silanol-terminated SiO2(101) in the α-cristobalite structure, αOH = 4.9 OH/nm² (single silanols only), reaction O-MoOCl3* + NH3 → O-MoOCl2(NH2)* + HCl (co-reactant's ligand exchange; following O-H* + MoOCl4 → O-MoOCl3* + HCl; the grafted Mo is bonded to one O of the surface), 1.63 nm² cell by RPBE//r2SCAN+rVV10 (remark: r2SCAN+rVV10 missed its lab check on barriers; no saddle was found) -> activation barrier (from the adsorbed state) 1.18 eV
otherwise hydrogen-terminated Si(001) 2x1 surface with non-rebonded SB-type steps, reaction SiH2Cl2(g) → SiHCl2* + H* (dissociative adsorption) at two neighbouring atoms of a step's edge (bare Si and bare Si), 4.73 nm² cell by r2SCAN+rVV10 (remark: this method missed its lab check on barriers; a spin crossing wasn't calculated) -> activation barrier (from the adsorbed state) 0.31 eV, transition-state energy (relative to the separated reactants) -0.05 eV, reverse barrier 2.34 eV, overall barrier (largest rise from any state to a later one) 0.31 eV